Relaxed structures from a DFT study of interstitial Mo in MgZn3Se4 (P-43m)

They can include metastable forms and reference structures, such as a clean host or a free molecule. Learned potentials proposed many of the starting structures, and made any amorphous part.

A periodic cell (Mg6MoSe24Zn18, charge -1, net moment 3 μB), relaxed in r2SCAN with forces of up to 0.14 eV/Å left:
49
Lattice="-5.7376 -5.7376 5.7376 -5.7376 5.7376 5.7376 -5.7376 0 -11.4751" pbc="T T T"
Zn -8.459 0.053 -8.547
Se -7.067 1.384 -7.103
Zn -8.649 -2.79 -5.806
Zn -8.516 2.806 -5.808
Mg -4.91 -0.587 -5.028
Se -10.114 -4.162 -4.395
Se -10.047 1.492 -4.369
Se -7.239 -1.46 -4.293
Zn -2.972 0.295 -3.051
Zn -8.634 0.06 -2.963
Zn -11.568 2.858 -3.023
Zn -6.048 -3.007 -2.831
Zn -11.571 -2.89 -2.835
Se -10.234 4.375 -1.712
Se -10.064 -1.37 -1.576
Se -12.99 1.521 -1.521
Se -7.386 1.568 -1.493
Se -7.48 -4.341 -1.404
Se -15.706 -1.476 -1.434
Se -4.67 -1.673 -1.246
Mg -11.562 0.003 -0.073
Zn -8.862 3.099 -0.121
Zn -8.716 -2.7 -0.039
Mg -5.854 0.203 -0.004
Se -6.744 4.048 1.213
Se -10.201 -3.911 1.425
Se -13.059 -1.379 1.435
Se -7.228 -1.389 1.427
Se -1.518 -1.435 1.358
Se -4.155 1.387 1.46
Se -10.2 1.303 1.6
Mo -8.892 3.549 2.438
Zn -14.535 0.061 2.729
Zn -5.748 -2.779 2.829
Zn -11.649 -2.696 2.939
Zn -8.658 -0.09 2.882
Zn -5.543 2.82 2.863
Se -7.235 -4.148 4.208
Se -4.284 -1.381 4.208
Se -7.272 1.537 4.202
Se -10.037 -1.436 4.323
Mg -5.799 -5.7 5.621
Mg -5.797 0.025 5.687
Mg -11.461 0.167 5.678
Zn -8.63 -2.837 5.752
Zn -8.694 2.887 5.758
Se -7.234 -1.433 7.198
Se -10.016 1.485 7.262
Zn -8.634 -0.015 8.615

A periodic cell (Mg6MoSe24Zn18, charge -2, net moment 2 μB), relaxed in r2SCAN with forces of up to 0.13 eV/Å left:
49
Lattice="-5.7376 -5.7376 5.7376 -5.7376 5.7376 5.7376 -5.7376 0 -11.4751" pbc="T T T"
Zn -8.51 0.061 -8.544
Se -7.115 1.401 -7.122
Zn -8.745 -2.789 -5.825
Zn -8.541 2.796 -5.781
Mg -4.936 -0.712 -4.918
Se -10.131 -4.193 -4.391
Se -7.437 -1.316 -4.431
Se -10.113 1.535 -4.345
Zn -5.86 -2.69 -3.107
Zn -3.055 0.199 -3.033
Zn -11.591 -2.905 -2.851
Zn -8.706 0.105 -2.942
Zn -11.524 2.928 -2.917
Zn -14.351 -0.02 -2.835
Se -10.147 4.437 -1.66
Se -7.295 -4.171 -1.598
Se -10.09 -1.393 -1.594
Se -12.988 1.538 -1.485
Se -7.347 1.558 -1.496
Se -15.701 -1.466 -1.408
Se -4.522 -1.614 -1.098
Zn -8.66 -2.744 -0.125
Mg -11.56 -0.024 -0.061
Mg -0.083 0.017 -0.099
Zn -8.821 3.064 -0.077
Mg -5.852 0.167 0.02
Se -10.166 -3.948 1.346
Se -6.826 4.196 1.325
Se -7.21 -1.465 1.421
Se -13.058 -1.406 1.44
Se -1.486 -1.423 1.444
Se -10.084 1.15 1.528
Se -4.201 1.428 1.486
Mo -9.019 3.447 2.461
Zn -5.779 -2.868 2.811
Zn -14.449 0.116 2.756
Zn -11.6 -2.741 2.89
Zn -8.615 -0.158 2.886
Zn -5.584 2.881 2.867
Se -7.279 -4.221 4.202
Se -4.359 -1.397 4.165
Se -7.274 1.543 4.219
Se -10.038 -1.473 4.33
Mg -11.492 0.175 5.613
Zn -8.627 -2.868 5.747
Mg -5.809 0.035 5.686
Zn -8.649 2.881 5.862
Se -7.241 -1.439 7.189
Se -10.012 1.42 7.268

A periodic cell (Mg6MoSe24Zn18, charge -2, net moment 4 μB), relaxed in r2SCAN with forces of up to 0.13 eV/Å left:
49
Lattice="-5.7376 -5.7376 5.7376 -5.7376 5.7376 5.7376 -5.7376 0 -11.4751" pbc="T T T"
Zn -8.385 -0.002 -8.582
Se -7.078 1.393 -7.105
Zn -8.622 -2.851 -5.836
Mg -11.418 -0.105 -5.756
Zn -8.526 2.847 -5.836
Mg -4.966 -0.536 -4.975
Se -10.108 -4.188 -4.404
Se -10.023 1.496 -4.385
Se -7.298 -1.468 -4.309
Se -12.952 -1.448 -4.25
Zn -11.571 2.855 -3.057
Zn -3.023 0.422 -2.984
Zn -8.632 0.075 -2.944
Zn -6.066 -2.983 -2.841
Zn -11.552 -2.911 -2.836
Se -10.317 4.391 -1.698
Se -10.054 -1.381 -1.572
Se -15.701 -1.454 -1.483
Se -12.949 1.473 -1.532
Se -7.494 1.653 -1.454
Se -7.456 -4.401 -1.401
Se -4.951 -1.528 -1.228
Zn -8.677 -2.728 -0.073
Mg -11.51 0.003 -0.019
Zn -8.982 3.178 0.026
Mg -5.97 0.347 0.077
Se -6.795 3.941 1.348
Se -10.241 -3.835 1.42
Se -13.08 -1.357 1.439
Se -7.246 -1.406 1.423
Se -4.073 1.36 1.432
Se -10.129 1.288 1.661
Mo -9.028 3.695 2.63
Zn -5.653 -2.771 2.714
Zn -14.576 0.03 2.762
Zn -8.643 -0.177 2.943
Zn -5.489 2.692 2.904
Zn -11.703 -2.678 2.975
Se -7.146 -4.082 4.17
Se -4.2 -1.439 4.166
Se -7.088 1.293 4.195
Se -10.072 -1.474 4.383
Zn -8.585 3.032 5.327
Mg -5.808 -5.716 5.596
Zn -8.566 -2.84 5.736
Mg -11.506 0.077 5.8
Se -7.251 4.256 7.023
Se -9.928 1.556 7.091
Zn -8.668 0.044 8.54

A periodic cell (Mg6MoSe24Zn18, charge -3, net moment 1 μB), relaxed in r2SCAN with forces of up to 0.13 eV/Å left:
49
Lattice="-5.7376 -5.7376 5.7376 -5.7376 5.7376 5.7376 -5.7376 0 -11.4751" pbc="T T T"
Zn -8.533 0.103 -8.592
Se -7.128 1.406 -7.135
Se -10.035 4.179 -7.147
Zn -8.723 -2.748 -5.813
Zn -8.58 2.759 -5.776
Mg -4.881 -0.722 -4.764
Se -10.094 -4.186 -4.36
Se -7.421 -1.299 -4.379
Se -10.144 1.497 -4.318
Zn -5.873 -2.719 -3.098
Zn -11.599 -2.895 -2.861
Zn -8.732 0.078 -2.883
Zn -11.595 2.888 -2.93
Zn -2.878 0.131 -2.829
Zn -5.862 2.968 -2.819
Se -7.392 -4.284 -1.619
Se -10.218 4.329 -1.556
Se -10.119 -1.418 -1.536
Se -13.027 1.514 -1.452
Se -7.343 1.528 -1.456
Se -4.83 -2.163 -0.905
Zn -8.676 -2.829 -0.115
Mg -5.823 -0.026 -0.094
Mg -11.615 -0.032 -0.026
Zn -8.812 3.024 0.04
Se -4.217 1.387 1.348
Se -6.872 4.249 1.303
Se -7.237 -1.525 1.408
Se -1.486 -1.364 1.414
Se -10.095 -4.004 1.462
Se -13.095 -1.46 1.463
Se -10.058 1.147 1.484
Mo -9.015 3.397 2.627
Zn -5.64 -2.842 2.748
Zn -14.546 -0.001 2.817
Zn -5.636 2.806 2.762
Zn -8.608 -0.222 2.869
Se -7.282 1.491 4.07
Se -7.164 -4.05 4.236
Se -4.337 -1.331 4.197
Se -10.1 -1.426 4.351
Zn -8.139 4.098 4.898
Mg -5.774 -5.666 5.636
Zn -8.63 -2.798 5.737
Mg -5.898 0.08 5.656
Mg -11.437 0.329 5.693
Se -7.257 -1.418 7.221
Se -9.879 1.463 7.298
Zn -8.729 -0.05 8.686

A periodic cell (Mg6MoSe24Zn18, charge -3, net moment 3 μB), relaxed in r2SCAN with forces of up to 0.12 eV/Å left:
49
Lattice="-5.7376 -5.7376 5.7376 -5.7376 5.7376 5.7376 -5.7376 0 -11.4751" pbc="T T T"
Se -7.197 -1.381 -9.961
Zn -8.494 0.097 -8.534
Se -7.114 1.426 -7.079
Zn -8.7 -2.825 -5.821
Zn -8.621 2.794 -5.798
Mg -4.883 -0.617 -4.796
Se -10.133 -4.208 -4.368
Se -7.349 -1.388 -4.388
Se -10.127 1.485 -4.324
Zn -5.973 -2.898 -3.06
Zn -8.68 0.057 -2.958
Zn -11.609 -2.908 -2.85
Zn -11.594 2.845 -2.89
Zn -2.896 0.297 -2.767
Se -7.432 -4.349 -1.577
Se -10.085 -1.406 -1.585
Se -7.332 1.503 -1.494
Se -10.218 4.301 -1.522
Se -13.014 1.44 -1.438
Se -4.835 -2.101 -1.035
Zn -8.664 -2.78 -0.14
Mg -5.784 0.016 -0.107
Mg -11.575 -0.091 -0.014
Zn -8.823 2.963 -0.003
Se -6.918 4.143 1.206
Se -10.112 -3.902 1.436
Se -7.224 -1.48 1.368
Se -4.193 1.381 1.377
Se -13.132 -1.432 1.465
Se -10.06 1.204 1.49
Zn -5.637 -2.786 2.739
Mo -9.021 3.608 2.652
Zn -14.61 -0.014 2.807
Zn -5.706 2.743 2.777
Zn -11.634 -2.737 2.904
Zn -8.605 -0.228 2.873
Se -7.26 1.399 4.126
Se -4.286 -1.363 4.223
Se -7.147 -3.944 4.268
Se -10.125 -1.411 4.341
Se -4.338 4.183 4.285
Zn -7.93 4.095 4.882
Mg -5.843 -5.692 5.622
Mg -5.859 0.009 5.674
Mg -11.448 0.302 5.722
Zn -8.659 -2.756 5.766
Se -7.265 -1.418 7.254
Se -9.907 1.493 7.278
Zn -8.753 -0.04 8.671

A periodic cell (Mg6MoSe24Zn18, charge -1, net moment 3 μB), relaxed in r2SCAN with forces of up to 0.19 eV/Å left:
49
Lattice="-5.7376 -5.7376 5.7376 -5.7376 5.7376 5.7376 -5.7376 0 -11.4751" pbc="T T T"
Zn -8.562 0 -8.628
Se -7.243 1.439 -7.194
Zn -8.665 -2.809 -5.659
Mg -5.771 0.008 -5.745
Se -9.926 -4.341 -4.256
Se -7.206 -1.43 -4.216
Se -4.295 1.431 -4.233
Se -10.124 1.364 -4.133
Zn -5.739 -2.862 -2.863
Zn -2.898 -0.052 -2.861
Zn -5.77 2.855 -2.866
Zn -11.401 -3.008 -2.802
Zn -8.591 0.009 -2.81
Zn -11.396 2.992 -2.845
Mo -12.092 -0.192 -2.737
Se -7.183 -4.261 -1.46
Se -9.893 -1.508 -1.388
Se -4.287 -1.48 -1.435
Se -7.204 1.468 -1.415
Se -9.93 4.362 -1.443
Zn -13.479 -1.773 -1.159
Se -12.644 1.796 -1.145
Mg -5.773 -0.036 0.034
Zn -8.669 2.842 -0.004
Zn -8.564 -2.957 0.096
Mg -11.476 -0.097 0.152
Se -13.005 -1.597 1.478
Se -7.246 -1.461 1.536
Se -4.333 1.434 1.509
Se -9.998 1.451 1.531
Se -7.273 4.237 1.455
Zn -14.223 -0.032 2.844
Zn -5.799 -2.857 2.932
Zn -8.658 -0.017 2.936
Zn -5.851 2.832 2.874
Se -4.215 -1.482 4.211
Se -7.271 -4.313 4.252
Se -10.069 -1.486 4.3
Se -7.264 1.433 4.308
Se -4.495 4.228 4.26
Mg -5.661 0.012 5.648
Zn -8.738 -2.966 5.712
Mg -5.765 -5.711 5.755
Mg -11.531 -0.018 5.763
Zn -8.628 2.85 5.777
Se -6.897 -1.849 6.825
Se -10.14 1.531 7.184
Se -7.208 4.256 7.201
Zn -8.823 -0.004 8.56

A periodic cell (Mg12MoSe48Zn36, charge -1, net moment 3 μB), relaxed in r2SCAN:
97
Lattice="5.7376 11.4751 5.7376 5.7376 5.7376 -11.4751 -5.7376 11.4751 -5.7376" pbc="T T T"
Se 1.463 18.679 -15.74
Zn 2.865 11.49 -14.338
Zn 0.027 14.376 -14.329
Zn 2.936 17.323 -14.257
Zn 2.84 22.827 -14.272
Se 1.489 15.772 -12.941
Se 4.396 18.544 -12.772
Zn 2.87 8.641 -11.472
Mg 5.707 11.454 -11.492
Zn -2.825 14.39 -11.465
Zn 2.903 14.387 -11.473
Mg 0.035 17.239 -11.463
Zn 2.941 19.972 -11.482
Mg 0.007 11.526 -11.44
Se 7.124 18.968 -10.081
Se 4.246 10.012 -9.986
Se 1.481 12.986 -9.988
Se 4.29 15.735 -9.964
Se -1.44 15.782 -9.999
Se 1.475 18.687 -9.96
Se 4.24 21.539 -10.046
Se 7.081 12.758 -9.829
Zn 2.872 5.754 -8.603
Zn 5.737 8.608 -8.611
Zn 2.798 11.436 -8.598
Zn -2.846 11.509 -8.594
Zn 0.019 14.386 -8.581
Zn 2.895 17.233 -8.59
Zn -0.007 20.083 -8.551
Zn 5.685 20.21 -8.602
Zn 2.914 22.947 -8.58
Zn 5.509 14.178 -8.529
Se 4.273 7.206 -7.199
Se 1.427 9.972 -7.186
Se -1.453 12.977 -7.191
Se 1.453 15.805 -7.183
Se 4.292 18.729 -7.216
Se 1.527 21.488 -7.214
Se 7.198 21.537 -7.173
Se 4.292 24.452 -7.195
Se 7.201 9.915 -7.127
Se 4.114 12.829 -7.09
Se 6.948 15.483 -6.965
Mg 0.024 5.752 -5.752
Zn -2.849 8.631 -5.708
Zn 2.877 8.602 -5.724
Mg 5.753 11.446 -5.72
Mg -0.005 11.484 -5.721
Zn -2.867 14.364 -5.702
Zn 2.793 14.379 -5.707
Mg -0.049 17.261 -5.703
Mg 5.692 17.26 -5.713
Zn 2.886 20.094 -5.721
Zn 8.595 14.3 -5.624
Se 1.472 7.203 -4.277
Se 4.282 9.996 -4.255
Se -1.509 10.051 -4.268
Se 1.418 12.994 -4.261
Se 4.279 15.73 -4.262
Se 10.016 15.76 -4.264
Se 1.577 18.608 -4.277
Se 7.206 18.696 -4.269
Se 4.278 21.505 -4.257
Se 7.201 12.884 -4.196
Se -1.454 15.726 -4.226
Zn 0.018 2.927 -2.858
Zn 2.899 5.773 -2.858
Zn -0.044 8.62 -2.936
Zn 2.867 11.527 -2.943
Zn 5.735 14.336 -2.867
Zn 2.92 17.179 -2.858
Zn 0.206 20.046 -2.851
Zn 5.712 20.066 -2.861
Zn -0.081 14.265 -2.749
Se 1.372 10.115 -1.674
Se 1.498 4.295 -1.458
Se -1.463 7.227 -1.473
Se 4.234 12.978 -1.471
Se 7.219 15.747 -1.478
Se 1.441 15.798 -1.511
Se -1.486 18.73 -1.507
Se 4.205 7.246 -1.432
Se 4.264 18.682 -1.449
Se 1.518 21.516 -1.427
Zn 2.735 8.81 -0.104
Mg 5.873 11.628 -0.092
Zn 2.865 14.467 -0.045
Mg -0.003 17.245 -0.016
Mg 0.909 10.804 0.761
Se 4.802 9.832 1.208
Se 7.258 13.02 1.492
Se 4.292 15.798 1.466
Se 1.467 18.699 1.467
Mo 2.71 9.228 2.462
Zn 2.845 11.723 2.71
Se 4.276 13.026 4.262
Mg 5.71 11.503 5.709

A periodic cell (Mg12MoSe48Zn36, charge -1, net moment 3 μB), relaxed in r2SCAN:
97
Lattice="5.7376 11.4751 5.7376 5.7376 5.7376 -11.4751 -5.7376 11.4751 -5.7376" pbc="T T T"
Zn 0.084 14.399 -14.385
Se 1.613 15.774 -13.048
Mg 0.11 17.223 -11.645
Zn 2.909 20.096 -11.552
Zn 2.93 8.645 -11.489
Mg 0.075 11.522 -11.501
Zn 2.944 14.38 -11.538
Se -1.134 15.44 -10.388
Se 1.651 12.906 -10.063
Se 4.348 15.759 -10.054
Se 4.324 21.475 -10.075
Se 4.336 9.991 -9.999
Se 1.49 18.667 -10.014
Zn 5.848 8.528 -8.686
Zn 0.152 14.215 -8.653
Zn 2.985 22.992 -8.686
Zn 2.94 5.772 -8.629
Zn 0.063 8.646 -8.627
Zn 2.969 11.449 -8.616
Zn -2.798 11.518 -8.627
Zn 5.786 14.359 -8.623
Zn 2.994 17.23 -8.638
Zn 5.81 20.124 -8.646
Zn 0.109 20.211 -8.62
Mo -0.639 17.057 -8.468
Se -1.413 12.982 -7.265
Se 4.36 24.426 -7.294
Se 4.306 7.248 -7.223
Se 1.524 10.045 -7.221
Se 7.239 10.019 -7.24
Se 4.334 12.954 -7.218
Se 1.618 15.771 -7.239
Se 7.236 15.767 -7.224
Se 4.347 18.728 -7.239
Se 7.265 21.511 -7.238
Se 1.61 21.574 -7.25
Zn -1.969 15.457 -6.862
Zn 2.908 8.629 -5.753
Zn -2.817 8.662 -5.777
Mg 0.03 11.536 -5.794
Mg 5.807 11.488 -5.762
Zn 8.667 14.38 -5.767
Mg 5.786 17.245 -5.752
Zn 2.941 20.121 -5.767
Mg -5.627 11.564 -5.696
Zn 2.945 14.322 -5.72
Mg 0.112 17.181 -5.611
Se 1.388 7.314 -4.361
Se -4.146 13.076 -4.378
Se 4.323 10.033 -4.297
Se -1.44 10.083 -4.33
Se 1.501 12.963 -4.284
Se 7.267 12.974 -4.303
Se -1.469 15.74 -4.29
Se 4.328 15.763 -4.285
Se 10.059 15.779 -4.302
Se 1.584 18.735 -4.255
Se 7.257 18.711 -4.29
Se 4.343 21.521 -4.301
Zn -2.888 11.591 -3.012
Zn -2.826 5.759 -2.924
Zn 2.627 5.78 -2.936
Zn -0.036 8.675 -2.924
Zn 2.911 11.493 -2.899
Zn -0.008 14.381 -2.915
Zn 5.795 14.365 -2.894
Zn -2.799 17.22 -2.904
Zn 2.938 17.244 -2.878
Zn 0.061 20.127 -2.894
Se 1.296 4.246 -1.519
Se -1.424 7.227 -1.522
Se 1.491 10.031 -1.517
Se -1.435 12.948 -1.506
Se 4.318 12.952 -1.506
Se 1.511 15.759 -1.528
Se 7.253 15.768 -1.506
Se -1.417 18.718 -1.504
Se 4.321 18.723 -1.5
Se 1.512 21.535 -1.495
Se 4.619 7.55 -1.171
Zn 8.574 14.253 -0.107
Zn 2.887 14.354 -0.062
Mg 0.051 17.23 -0.059
Mg -0.003 5.746 -0.016
Zn 2.829 8.685 0.038
Mg 0.045 11.51 -0.05
Mg 5.775 11.459 -0.041
Mg 5.752 17.224 -0.046
Se 1.49 7.207 1.449
Se 7.216 12.937 1.436
Se 1.511 12.957 1.431
Se 4.273 15.749 1.397
Se 1.517 18.704 1.408
Se 4.291 10.06 1.478
Zn 5.688 14.315 2.814
Zn 2.902 11.511 2.872
Se 4.284 12.932 4.275

A periodic cell (Mg6MoSe24Zn18, charge -2, net moment 2 μB), relaxed in r2SCAN with forces of up to 0.16 eV/Å left:
49
Lattice="-5.7376 -5.7376 5.7376 -5.7376 5.7376 5.7376 -5.7376 0 -11.4751" pbc="T T T"
Se -7.342 1.279 -7.114
Mg -5.783 -0.051 -5.718
Zn -8.675 -2.857 -5.623
Se -4.323 1.443 -4.252
Se -9.991 -4.311 -4.166
Se -7.218 -1.462 -4.181
Se -10.159 1.335 -4.109
Zn -2.916 -0.054 -2.897
Zn -5.746 -2.853 -2.813
Mo -11.913 -0.474 -2.761
Zn -8.544 0.057 -2.811
Zn -11.44 2.986 -2.838
Zn -11.559 -2.992 -2.699
Se -7.196 -4.259 -1.421
Se -4.288 -1.459 -1.418
Se -7.144 1.527 -1.425
Se -9.949 4.328 -1.43
Se -12.792 1.719 -1.288
Zn -13.405 -1.853 -1.167
Se -9.767 -1.25 -1.194
Mg -5.784 -0.014 0.046
Zn -8.658 2.827 -0.007
Zn -8.6 -2.92 0.087
Mg -11.555 -0.006 0.133
Se -7.263 4.253 1.431
Se -13.038 -1.549 1.484
Se -7.205 -1.485 1.548
Se -4.333 1.442 1.513
Se -10.025 1.493 1.542
Zn -11.51 -2.812 2.837
Zn -2.853 -0.077 2.837
Zn -5.774 -2.912 2.932
Zn -14.262 -0.018 2.872
Zn -8.622 0.002 2.892
Zn -5.811 2.895 2.875
Se -7.3 -4.336 4.216
Se -4.229 -1.526 4.218
Se -10.068 -1.442 4.248
Se -7.245 1.478 4.263
Se -4.455 4.276 4.269
Mg -5.677 0.028 5.62
Mg -5.749 -5.657 5.748
Zn -8.772 -2.95 5.68
Mg -11.492 0.003 5.77
Zn -8.614 2.849 5.765
Se -6.938 -1.83 6.646
Se -10.048 1.488 7.208
Se -7.193 4.272 7.156
Zn -8.644 -0.077 8.543

A periodic cell (Mg6MoSe24Zn18, charge -2, net moment 4 μB), relaxed in r2SCAN with forces of up to 0.18 eV/Å left:
49
Lattice="-5.7376 -5.7376 5.7376 -5.7376 5.7376 5.7376 -5.7376 0 -11.4751" pbc="T T T"
Se -7.292 1.386 -7.174
Mg -11.474 -5.718 -5.717
Mg -5.807 -0.04 -5.749
Zn -8.743 -2.739 -5.582
Se -4.305 1.393 -4.252
Se -12.931 4.246 -4.274
Se -10.008 -4.298 -4.183
Se -10.107 1.406 -4.163
Se -7.229 -1.399 -4.14
Zn -2.892 -0.089 -2.901
Zn -5.802 2.86 -2.947
Zn -11.508 -2.91 -2.764
Zn -5.751 -2.86 -2.849
Zn -8.651 0.024 -2.753
Zn -11.463 2.913 -2.792
Mo -11.891 -0.176 -2.704
Se -9.958 4.332 -1.45
Se -4.284 -1.479 -1.431
Se -7.19 1.49 -1.433
Se -9.799 -1.531 -1.264
Zn -13.398 -1.764 -1.193
Se -12.778 1.825 -1.081
Mg -5.79 -0.037 0.022
Zn -8.645 2.853 -0.027
Zn -8.493 -3.013 0.127
Mg -11.456 -0.04 0.123
Se -13.027 -1.54 1.446
Se -7.235 4.219 1.436
Se -4.335 1.417 1.478
Se -9.982 1.485 1.527
Se -7.199 -1.486 1.555
Zn -14.272 -0.018 2.846
Zn -2.849 -0.03 2.84
Zn -8.62 -0.002 2.9
Zn -5.794 2.832 2.879
Zn -5.779 -2.894 2.955
Se -7.27 -4.376 4.213
Se -10.097 -1.473 4.19
Se -4.28 -1.453 4.228
Se -4.427 4.282 4.21
Se -12.882 1.422 4.282
Se -7.248 1.45 4.303
Zn -8.787 -2.983 5.595
Mg -5.739 -0.022 5.71
Mg -11.467 -0.04 5.766
Zn -8.618 2.862 5.772
Se -7.07 -1.857 6.785
Se -10.082 1.513 7.196
Zn -8.639 0.029 8.538

A periodic cell (Mg6MoSe24Zn18, charge -2, net moment 2 μB), relaxed in r2SCAN with forces of up to 0.11 eV/Å left:
49
Lattice="-5.7376 -5.7376 5.7376 -5.7376 5.7376 5.7376 -5.7376 0 -11.4751" pbc="T T T"
Se -7.165 -1.341 -10.015
Zn -8.52 0.122 -8.567
Se -7.118 1.423 -7.11
Zn -8.708 -2.759 -5.827
Zn -8.592 2.811 -5.811
Mg -4.86 -0.69 -4.735
Se -7.342 -1.367 -4.37
Se -10.072 -4.172 -4.335
Se -10.101 1.499 -4.33
Zn -6.038 -2.902 -3.023
Zn -11.605 -2.891 -2.858
Zn -8.707 0.04 -2.927
Zn -11.571 2.838 -2.912
Zn -2.907 0.186 -2.762
Se -7.454 -4.362 -1.555
Se -10.108 -1.401 -1.541
Se -13.047 1.497 -1.472
Se -7.307 1.482 -1.511
Se -10.201 4.281 -1.493
Se -4.88 -2.158 -1.001
Zn -8.683 -2.795 -0.108
Mg -5.807 -0.011 -0.09
Mg -11.61 -0.008 -0.049
Zn -8.737 2.941 -0.041
Se -6.957 4.168 1.23
Se -4.195 1.386 1.335
Se -7.252 -1.481 1.401
Se -13.088 -1.425 1.448
Se -10.079 -3.981 1.471
Se -10.072 1.304 1.455
Zn -5.65 -2.81 2.749
Zn -5.663 2.758 2.732
Zn -14.583 -0.046 2.814
Mo -8.986 3.449 2.751
Zn -11.611 -2.757 2.891
Zn -8.647 -0.18 2.852
Se -7.275 1.459 4.075
Se -7.154 -4.024 4.248
Se -4.317 -1.326 4.203
Se -10.124 -1.402 4.323
Se -4.346 4.189 4.278
Zn -8.049 4.071 4.978
Mg -5.742 -5.63 5.65
Zn -8.64 -2.766 5.723
Mg -5.875 0.071 5.673
Mg -11.443 0.308 5.717
Se -7.262 -1.414 7.219
Se -9.903 1.494 7.276
Zn -8.748 -0.045 8.648

A periodic cell (Mg12MoSe48Zn36, charge +2, net moment 2 μB), relaxed in r2SCAN:
97
Lattice="5.7376 11.4751 5.7376 5.7376 5.7376 -11.4751 -5.7376 11.4751 -5.7376" pbc="T T T"
Zn 2.766 16.992 -14.236
Se 1.393 15.657 -12.879
Mg 5.705 11.516 -11.484
Zn 2.834 20.125 -11.467
Zn 2.872 14.3 -11.429
Mg -0.023 17.203 -11.433
Mg 5.719 22.987 -11.44
Se 4.298 9.983 -10.045
Se 1.447 12.918 -9.986
Se -1.474 15.706 -9.979
Se 4.262 15.744 -10.015
Se 1.478 18.679 -10.023
Se 7.192 18.666 -10.014
Se 4.273 21.467 -10.014
Zn 2.915 11.467 -8.658
Zn 5.735 8.647 -8.579
Zn 8.566 11.476 -8.582
Zn 5.731 14.335 -8.611
Zn 0.028 14.354 -8.58
Zn 2.887 17.231 -8.613
Zn 8.598 17.194 -8.61
Zn 0.005 20.074 -8.608
Zn 5.735 20.067 -8.603
Zn 2.857 22.931 -8.612
Zn 8.598 22.934 -8.6
Zn 5.682 25.772 -8.643
Se 1.575 9.898 -7.329
Se 4.309 7.167 -7.236
Se 7.187 10.019 -7.195
Se 4.247 12.939 -7.209
Se 7.2 15.723 -7.224
Se 1.472 15.755 -7.214
Se 4.268 18.679 -7.201
Se 1.459 21.472 -7.212
Se 7.207 21.47 -7.209
Se 4.257 24.395 -7.211
Se -1.464 12.931 -7.073
Mg 0.145 11.275 -5.887
Zn -3.027 14.523 -5.933
Zn 2.924 8.562 -5.76
Zn 8.601 14.335 -5.755
Zn 2.851 14.355 -5.77
Mg 5.721 17.173 -5.755
Zn 8.6 20.059 -5.751
Mg 5.716 11.492 -5.715
Mg -0.001 17.184 -5.737
Zn 2.85 20.075 -5.746
Mg 5.729 22.931 -5.746
Zn 2.866 25.803 -5.746
Se 1.47 7.224 -4.3
Se -1.43 10.04 -4.31
Se 4.253 9.995 -4.27
Se 1.336 12.923 -4.276
Se 7.214 12.941 -4.274
Se -4.198 12.982 -4.287
Se 4.241 15.711 -4.272
Se 10.011 15.741 -4.289
Se 7.21 18.636 -4.306
Se 1.451 18.668 -4.277
Se 4.259 21.475 -4.266
Mo -1.5 12.903 -4.242
Se -1.494 15.649 -4.249
Zn 2.901 5.789 -2.918
Zn 5.741 14.328 -2.877
Zn 8.602 17.192 -2.881
Zn 2.918 17.266 -2.901
Zn 5.736 20.033 -2.94
Zn -0.018 20.072 -2.891
Zn 2.857 22.908 -2.857
Zn 0.047 8.597 -2.845
Zn 2.854 11.43 -2.849
Zn 0.197 14.515 -2.717
Se 1.378 4.364 -1.587
Se -1.484 7.233 -1.494
Se 4.279 7.189 -1.462
Se 1.473 9.988 -1.451
Se 4.245 12.93 -1.491
Se -1.458 12.982 -1.537
Se 7.208 15.728 -1.473
Se -1.473 18.663 -1.489
Se 4.298 18.697 -1.468
Se 1.454 21.468 -1.478
Se 1.573 15.844 -1.381
Zn 2.841 20.066 -0.051
Zn 2.888 8.586 0.011
Mg 0.004 11.455 -0.006
Mg 5.738 11.474 -0.009
Zn 2.903 14.306 0.041
Mg 5.746 17.197 -0.009
Mg 0.006 22.935 -0.014
Se 1.469 7.19 1.462
Se 4.269 10.004 1.458
Se 7.227 12.925 1.484
Se 4.27 15.745 1.466
Se 1.492 18.7 1.474
Zn 5.695 14.294 2.822
Se 4.272 12.924 4.266
